| Crystal | Space group | Case | Theory | Remark | ⁹¹Zr isotropic hyperfine coupling constant [MHz] |
|---|---|---|---|---|---|
| monoclinic ZrO2 | P21/c | La on Zr's site next to Y on Zr's site, charge -1, spin 1/2, about C1 symmetry, nucleus: Zr with 7 O at 2.05 to 2.25 Å, 3.07 Å from the atom with the most spin | DD-PBE0 on HSE06 geometries | this charge is never the stable one; the isotropic part is numerically unsure by about 3 MHz; the isotropic part lacks core polarization | 3.90 |